DFT-PBE predicts that O6Pb2SnZr (P4mm, tetragonal) (ordered P4mm structure with 67% unlike-atom pairs) has a ΔE vs. I4mm order of 7.599 meV per atom.

DFT (r2SCAN) predicts that HfO6Pb2Sn (P4mm, tetragonal) (ordered P4mm structure with 67% unlike-atom pairs) has a ΔE vs. I4mm order of 5.736 meV per atom.

DFT-PBE predicts that InN3ScY (Cmmm, orthorhombic) (remark: doubtful: it includes the strain energy of another functional's geometry) has a ΔE vs. I4mm order of 7.842 meV per atom.

DFT (r2SCAN) gives AuKLi2O2 (Imm2, orthorhombic) (remark: doubtful: it includes the strain energy of another functional's geometry) a ΔE vs. I4mm order of 285.1 meV per atom.

rigid-ion Morse (force field) gives ordered Ba0.5Sr0.5TiO3 (P4/mmm, tetragonal) (ordered P4/mmm structure with 67% unlike-atom pairs) (remark: doubtful) a ΔE vs. I4mm order of -3.006 meV per atom.

PET-OMAD-S (machine-learned potential) gives In4SbBi3 (P4mm) a ΔE vs. I4mm order of -0.246 meV per atom.

DFT-PBE predicts that ordered PbZr0.5Ti0.5O3 (P4mm, tetragonal) (ordered P4mm structure with 67% unlike-atom pairs) has a ΔE vs. I4mm order of -11.40 meV per atom.